DFT results

We ran r2SCAN+rVV10 on the CsCl-type IrAl(110) / one sheet of graphene / CsCl-type IrAl(110) junction (listed from the bottom up, matched at 4:10:4 surface cells, strained by up to 1.4%, each crystal's close-packed rows turned from the last one's by 6° then 6°, taking the sheet's zigzag rows) (remark: the same calculation in r2SCAN missed its lab check; an idealized interface) and found that its work of adhesion (between the graphene and the upper IrAl) is 0.45 J/m².
When the N-terminated rock-salt TaN(111) / C54 TiSi2(001) junction (listed from the bottom up, matched at 7:3 surface cells, strained by up to 0.3%, each crystal's close-packed rows turned from the last one's by 18°, with a the shortest axis and c the longest) is calculated with r²SCAN (remark: this method missed its lab check; an idealized interface; a layer is distorted or partly rebuilt; counted to the lower form of the bare face), the work of adhesion (between the lower TaN and the upper TiSi2) is 1.51 J/m².
We ran vdW-DF-cx on the fcc Ir(111) / one sheet of h-BN / fcc Ir(111) junction (listed from the bottom up, matched at 13:16:13 surface cells, strained by up to 1.2%, each crystal's close-packed rows turned from the last one's by 14° then 14°, the two leads twinned, taking the sheet's zigzag rows) (remark: the same calculation in r2SCAN missed its lab check; an idealized interface) and found that its work of adhesion (between the lower Ir and the h-BN) is 0.57 J/m².
We ran RPBE on the L12 Al3Sc(111) / 4 atomic planes of Mo2N (fcc metal with ordered N in half of its octahedral holes)(001) / L12 Al3Sc(111) junction (listed from the bottom up, matched at 3:5:3 surface cells, strained by up to 2.6%, close-packed rows parallel, the two leads twinned) (remark: the same calculation in r2SCAN missed its lab check; an idealized interface) and found that its work of adhesion (between the Mo2N and the upper Al3Sc) is 2.02 J/m².
When the CsCl-type RuAl(110) / 7 atomic planes of N-terminated rock-salt TaN(111) / CsCl-type RuAl(110) junction (listed from the bottom up, matched at 8:12:8 surface cells, strained by up to 3%, each crystal's close-packed rows turned from the last one's by 7° then 7°) is calculated with RPBE (remark: the same calculation in r2SCAN missed its lab check; an idealized interface; a layer is distorted or partly rebuilt; counted to the lower form of the bare face), the work of adhesion (between the lower RuAl and the TaN) is 1.20 J/m² and the work of adhesion (between the TaN and the upper RuAl) is 1.23 J/m².